{"formula": "Zn₂Mg₂Sr", "sg": "I4/mmm, no. 139", "case": "(100)-oriented surface, 11.0 Å thin film", "xc": "r²SCAN", "surface formation energy [J m-2]": 0.80}
{"formula": "CuSc₂Y", "case": "(110)-oriented film, ~8 Å thick, indexed on the ordered crystal's axes", "xc": "optB88-vdW", "vacuum work function [eV]": 2.57}
{"formula": "AlCuPtMn", "sg": "F4̄3m, no. 216", "case": "(110)-oriented surface, 8.5 Å thin film", "xc": "SevenNet-0 (machine-learned potential)", "surface formation energy [J m-2]": 1.22}
{"formula": "MoTa", "sg": "C2/m, no. 12", "case": "(100)-oriented surface, 7.9 Å thin film", "xc": "PBEsol", "vacuum work function [eV]": 4.00}
{"formula": "Mo₃N₂", "sg": "R3̄m, no. 166", "case": "P substituting for N, sublattice concentration 1/14", "xc": "PBEsol", "average DOS within approximately ±0.4 eV of the Fermi level [states/eV per atom]": 0.538}
{"formula": "AlZrSc", "sg": "I4mm, no. 107", "case": "Ta substituting for Zr, sublattice concentration 1/9", "xc": "PBEsol", "substitutional energy [eV]": 0.67}
{"formula": "Al₄TaTi", "sg": "Cmcm, no. 63", "case": "(010)-oriented surface, 12.2 Å thin film", "xc": "r2SCAN+SOC", "remark": "doubtful", "average DOS within approximately ±0.2 eV of the Fermi level [states/eV per atom]": 0.387}
{"formula": "NiFe₂Hf₃", "sg": "P4/mmm, no. 123", "case": "neutral vacant Hf site (next to 8 Fe), 24 atoms/cell", "xc": "LDA", "average DOS within approximately ±0.4 eV of the Fermi level [states/eV per atom]": 0.784}
{"formula": "Cu₄AgCo", "sg": "P4mm, no. 99", "case": "(110)-oriented surface, 5.5 Å thin film", "xc": "HSE06", "remark": "doubtful: it includes the strain energy of another functional's geometry", "surface formation energy [J m-2]": 1.20}
{"formula": "Cd₂Mg₂SeTe₃", "sg": "Pmm2, no. 25", "xc": "PBEsol", "theoretical largest energy gap near the Fermi level [eV]": 1.196, "theoretical E_LUMO − E_HOMO [eV]": 1.196}
{"formula": "In₂Mg", "sg": "Cm, no. 8", "case": "(010)-oriented surface, 6.7 Å thin film", "xc": "HSE06", "vacuum work function [eV]": 3.89}
{"formula": "MgCu2TiS4", "sg": "I-4", "xc": "r²SCAN", "formation enthalpy [eV per atom]": -1.08}